Simulation summary

La-Pt compound LaPt₅ (space group P6/mmm, #191) | DFT-LDA (remark: doubtful) | density of states within about 0.2 eV of the Fermi level: 0.732 states/eV per atom
palladium nickel silicide (PdNiSi) (space group P6̄2m, #189) | DFT-LDA | density of states within about 0.2 eV of the Fermi level: 0.233 states/eV per atom
cobalt nickel silicide (CoNiSi) (space group F4̄3m, #216), lattice parameters set to PtNiSi values | revPBE | density of states within about 0.2 eV of the Fermi level: 1.758 states/eV per atom | mean Fermi velocity: 1.772 10⁵ m/s | spin polarisation near the Fermi level: -70.30 % | largest spin moment on one atom: 1.653 μB
Ni1 Sb1 Se4 (space group P2/m, #10), +2.25% biaxial strain in (001), no Poisson relaxation | revPBE | density of states within about 0.2 eV of the Fermi level: 0.569 states/eV per atom | energy relative to the unstrained cell: 6.640 meV/atom | mean in-plane stress, positive in tension: 1.817 GPa